Simulation summary

At the HSE06 level, AgS2 (silver sulfide) (space group Cc) shows a calculated lowest direct bandgap of 2.61 eV and a calculated E_gap with SO coupling of 2.59 eV.
According to r2SCAN+rVV10, C8H6ClN3O (space group P-1) has a calculated lowest direct bandgap of 3.55 eV.
At the HSE06 level, penkvilksite-1M (Na2TiSi4O11·2H2O) shows a calculated energy band gap of 5.26 eV.
According to r2SCAN+rVV10, tetragonal K2ReCl6 (space group P4/mnc) has a spacing between the uppermost valence band and the next one of like spin of 0.26 eV.